r²SCAN predicts that RhFeTi₂Sb₂ in R3m has a states at Fermi level with spin-orbit coupling of 0.34 per eV per atom.
r2SCAN+rVV10 gives PuLiRb₂Br₅ in Cmc2₁ a states at Fermi level with spin-orbit coupling of 0.06 per eV per atom.
r²SCAN gives PtRhNi in Cmcm a states at Fermi level with spin-orbit coupling of 1.14 per eV per atom and a cohesive energy with spin-orbit coupling of 5.04 eV/atom.
r2SCAN+rVV10 gives Bi₃Y₈SbTe₄ in R-3m a states at Fermi level with spin-orbit coupling of 0.39 per eV per atom.
r²SCAN predicts that Sn₆Au₂Mn in Immm has a states at Fermi level with spin-orbit coupling of 0.37 per eV per atom.
r²SCAN predicts that Nb2RuIr in P4/mmm has a states at Fermi level with spin-orbit coupling of 1.04 per eV per atom and a cohesive energy with spin-orbit coupling of 6.68 eV/atom.
r2SCAN+U+rVV10 gives MnTl₂LiI₆ in P-1 a states at Fermi level with spin-orbit coupling of 0.35 per eV per atom.
r²SCAN predicts that Pt2Ag8Au in C2/m has a states at Fermi level with spin-orbit coupling of 0.31 per eV per atom.
r²SCAN predicts that Pt₄Pd₇Mg in P-1 has a states at Fermi level with spin-orbit coupling of 1.38 per eV per atom.
r²SCAN gives LiAc2RhO6 in C2/m a states at Fermi level with spin-orbit coupling of 0.33 per eV per atom.
r²SCAN gives Ga₂Zn₅Au in Cm a states at Fermi level with spin-orbit coupling of 0.27 per eV per atom.
r²SCAN gives SnPdCa₂ in Amm2 a states at Fermi level with spin-orbit coupling of 0.54 per eV per atom.
r²SCAN predicts that SnIn₅La₂ in Pbam has a states at Fermi level with spin-orbit coupling of 0.38 per eV per atom.
r²SCAN gives Ir₂Zr₂Ge in C2/c a states at Fermi level with spin-orbit coupling of 0.46 per eV per atom.
r2SCAN+rVV10 predicts that MnAg₄Te₄ in I-42m has a states at Fermi level with spin-orbit coupling of 0.51 per eV per atom.
r²SCAN gives CoHf4S8 in C2/m a states at Fermi level with spin-orbit coupling of 0.30 per eV per atom and a cohesive energy with spin-orbit coupling of 5.63 eV/atom.
r²SCAN predicts that Ga₄Ir₃Sr in P4/mmm has a states at Fermi level with spin-orbit coupling of 0.46 per eV per atom.
r²SCAN predicts that ScYSb in P4/nmm has a states at Fermi level with spin-orbit coupling of 0.63 per eV per atom.
r²SCAN gives Al₃Au₂NiZr₃ in P-62m a states at Fermi level with spin-orbit coupling of 0.38 per eV per atom.
r2SCAN+rVV10 gives IrBi2 in Pnnm a states at Fermi level with spin-orbit coupling of 0.35 per eV per atom.
r2SCAN+rVV10 predicts that La₄SbAsTe₂ in P2/m has a states at Fermi level with spin-orbit coupling of 0.44 per eV per atom.
r²SCAN predicts that Ti₃Hf₂P₂ in C2/m has a states at Fermi level with spin-orbit coupling of 0.66 per eV per atom and a cohesive energy with spin-orbit coupling of 5.67 eV/atom.
r²SCAN predicts that Ta4V3Rh in P4/mmm has a states at Fermi level with spin-orbit coupling of 0.90 per eV per atom and a cohesive energy with spin-orbit coupling of 6.35 eV/atom.
r²SCAN gives Mg14HfNb in Amm2 a states at Fermi level with spin-orbit coupling of 0.52 per eV per atom and a cohesive energy with spin-orbit coupling of 2.17 eV/atom.
r²SCAN predicts that NiFe₃Hf₄ in Pmmm has a states at Fermi level with spin-orbit coupling of 0.50 per eV per atom and a cohesive energy with spin-orbit coupling of 5.52 eV/atom.
r²SCAN predicts that AuPd₅ in C2/m has a states at Fermi level with spin-orbit coupling of 1.38 per eV per atom.
r²SCAN gives Ni8Pt2Si in C2/m a states at Fermi level with spin-orbit coupling of 0.96 per eV per atom and a cohesive energy with spin-orbit coupling of 4.86 eV/atom.
r²SCAN predicts that La2NbIr3Ge4 in P-4m2 has a states at Fermi level with spin-orbit coupling of 0.59 per eV per atom.
r²SCAN gives BiSn₂Pd₈ in Immm a states at Fermi level with spin-orbit coupling of 0.36 per eV per atom.
r2SCAN+rVV10 gives CuBiCsTe₃ in P2₁/m a states at Fermi level with spin-orbit coupling of 0.47 per eV per atom.
r²SCAN predicts that Pd₃PuK₂H₁₂ in R-3m has a states at Fermi level with spin-orbit coupling of 0.18 per eV per atom.
r²SCAN gives Ga₂Au₃Ca₃ in Cmcm a states at Fermi level with spin-orbit coupling of 0.51 per eV per atom.